compound & symmetry & case & functional & remark & result & expt. \\
\hline
Mn2Rh4AlGe & P4/nmm & - & r²SCAN & - & calculated band gap 0.00 eV & - \\
Ge2HS4Cl & P1 & - & HSE & - & calculated least direct gap 4.07 eV & - \\
Rh2Si & Pnma & - & GGA-PBE & - & shear modulus 76.9 GPa; Young's modulus 207 GPa & - \\
Lu2Pt & Pnma & - & r²SCAN & - & volume 23.1 Å³/atom & - \\
PdCl2 & Immm & - & HSE06+D3 & - & calculated least direct gap 2.63 eV; density 4.24 g/cm³; energy above competing phases 24 meV/atom & PdCl2 (phase not stated): density 4 g/cm³ (291 K) \\
CaBe(CO3)2 & C222_1 & - & HSE & - & energy of formation -2.17 eV/atom & - \\
OsHg & P4/mmm & - & r²SCAN & - & density 18.68 g/cm³; energy above competing phases 1148 meV/atom; cohesive energy 3.14 eV/atom; states at Fermi level 0.54 per eV per atom & - \\
Zr2Pt2GaSb & I-42d & ISPIN = 1 & r2SCAN+D3 & - & calculated band gap 1.23 eV & - \\
YbHfTa3Ge4 & P2_1 & - & r²SCAN & - & energy of formation -0.61 eV/atom & - \\
Rb2ScCrF6 & Fm-3m & - & r2SCAN+U & - & volume 16.5 Å³/atom & - \\
As2Se3 & C2/m & - & r2SCAN+rVV10 & - & density 5.31 g/cm³; energy above competing phases 14 meV/atom; cohesive energy 2.97 eV/atom & As2Se3 (amorphous): density 4.62 g/cm³ (290 K); As2Se3 (phase not stated): cohesive energy 2.93 eV per atom (heats of formation) \\
BaCu2ThSe4 & P-3m1 & - & r2SCAN+rVV10 & - & volume 26.0 Å³/atom & - \\
CsGaSnTe4 & I-4 & - & r2SCAN+rVV10 & - & calculated band gap 1.29 eV & - \\
U3P2S2 & I-4 & - & r²SCAN & - & net moment 1.14 μB/atom & - \\
Heusler DyAu2In & - & - & GGA-PBE & 4f moments left out & net moment 0.00 μB/atom & - \\
CaLu2HfO6 & R3 & - & HSE & - & volume 13.5 Å³/atom & - \\